aqueous W-O scission with OH⁻ as the etching species (WO2(OH)-OWO2OH cluster for WO3), with 2 extra water molecules treated explicitly, 1 mol L⁻¹ etchant, via hydrolysis
functional: PBE0-D3(BJ)/SMD//B3LYP-D4
remark: this method missed its lab check; in ωB97M-V/SMD it lies below a neighboring minimum, so is no barrier from that side; includes the metal's uptake of water; the metal may hold too few waters; forms with a further bridge, which can be much lower, were left out
Gibbs energy of the transition state relative to the separated reactants (W-O breaks, 25 °C): -89.8 kJ/mol